DFT results

According to DFT (PBEsol), randomly placed Ni atoms on Al sites in Al (Fm-3m) (12.0 per 100 lattice sites) has an RMS atomic displacement from lattice sites of 0.15 Å and a largest principal strain against the perfect crystal at equal volume, in any cell, uncertain by up to 2 points of 0.9 %.